DFT results

- strontium tetraborate in #31, hole-type charge carriers: r2SCAN with spin–orbit coupling (remark: The holes are so heavy that they may hop rather than move in bands, which the calculation assumes) Seebeck coefficient (1e+18 cm⁻³ doping, 900 K) 850 uV/K, Seebeck coefficient (1e+19 cm⁻³ doping, 900 K) 652 uV/K, Seebeck coefficient (1e+20 cm⁻³ doping, 900 K) 453 uV/K, Seebeck coefficient (1e+21 cm⁻³ doping, 900 K) 255 uV/K
- Cs2RbBiF6 in #225, electrons in the conduction band: r2SCAN with spin–orbit coupling (remark: The electrons are so heavy that they may hop rather than move in bands, which the calculation assumes) Seebeck coefficient (1e+18 cm⁻³ doping, 900 K) -792 uV/K, Seebeck coefficient (1e+19 cm⁻³ doping, 900 K) -593 uV/K, Seebeck coefficient (1e+20 cm⁻³ doping, 900 K) -394 uV/K, Seebeck coefficient (1e+21 cm⁻³ doping, 900 K) -186 uV/K
- ordered Mg0.2Cd0.8Te in #160, hole-type charge carriers: HSE06 with spin–orbit coupling Seebeck coefficient (1e+18 cm⁻³ doping, 900 K) 602 uV/K, Seebeck coefficient (1e+19 cm⁻³ doping, 900 K) 405 uV/K, Seebeck coefficient (1e+20 cm⁻³ doping, 900 K) 219 uV/K, Seebeck coefficient (1e+21 cm⁻³ doping, 900 K) 84 uV/K
- bismuth pyrotitanate in #227, hole-type charge carriers: r2SCAN with spin–orbit coupling Seebeck coefficient (1e+18 cm⁻³ doping, 900 K) 881 uV/K, Seebeck coefficient (1e+19 cm⁻³ doping, 900 K) 682 uV/K, Seebeck coefficient (1e+20 cm⁻³ doping, 900 K) 484 uV/K, Seebeck coefficient (1e+21 cm⁻³ doping, 900 K) 284 uV/K
- rhombohedral barium cerium oxide, hole-type charge carriers: r2SCAN with spin–orbit coupling Seebeck coefficient (1e+18 cm⁻³ doping, 900 K) 777 uV/K, Seebeck coefficient (1e+19 cm⁻³ doping, 900 K) 579 uV/K, Seebeck coefficient (1e+20 cm⁻³ doping, 900 K) 384 uV/K, Seebeck coefficient (1e+21 cm⁻³ doping, 900 K) 210 uV/K
- Li3(TeO3)(OH) in #11, electrons in the conduction band: r2SCAN with spin–orbit coupling Seebeck coefficient (1e+18 cm⁻³ doping, 900 K) -782 uV/K, Seebeck coefficient (1e+19 cm⁻³ doping, 900 K) -584 uV/K, Seebeck coefficient (1e+20 cm⁻³ doping, 900 K) -386 uV/K, Seebeck coefficient (1e+21 cm⁻³ doping, 900 K) -193 uV/K
- Mg2ZnTeO6 in #146, hole-type charge carriers: HSE06 with spin–orbit coupling Seebeck coefficient (1e+18 cm⁻³ doping, 900 K) 868 uV/K, Seebeck coefficient (1e+19 cm⁻³ doping, 900 K) 669 uV/K, Seebeck coefficient (1e+20 cm⁻³ doping, 900 K) 471 uV/K, Seebeck coefficient (1e+21 cm⁻³ doping, 900 K) 272 uV/K
- Rb2Mg(H2P2O7)2·2H2O in #2, hole-type charge carriers: r2SCAN with spin–orbit coupling (remark: The holes are so heavy that they may hop rather than move in bands, which the calculation assumes) Seebeck coefficient (1e+18 cm⁻³ doping, 900 K) 842 uV/K, Seebeck coefficient (1e+19 cm⁻³ doping, 900 K) 644 uV/K, Seebeck coefficient (1e+20 cm⁻³ doping, 900 K) 446 uV/K, Seebeck coefficient (1e+21 cm⁻³ doping, 900 K) 246 uV/K